Calculated properties

crystal & space group & case & theory & result \\
\hline
potassium strontium chromium oxide K2SrCr2O8 & No. 166 & - & revTPSS & calculated energy gap 3.0 eV \\
Ti3SiO8 & No. 8 & neutral oxygen vacancy (V_O) (site 6 of 8), 36-atom cell & PBEsol+DMFT & largest long-lived d-shell local moment in the paramagnetic state 0.743 Bohr magnetons; maximum instantaneous local moment of a d shell 1.356 Bohr magnetons \\
indium gallium aluminum nitride InGa3Al2N6 & No. 5 & - & HISS+SOC & average electron effective mass 0.26 m_0 \\
Ti4CN3 & No. 13 & (010) surface plane, 12.0 Å film & PBEsol & work function Φ 3.1 eV \\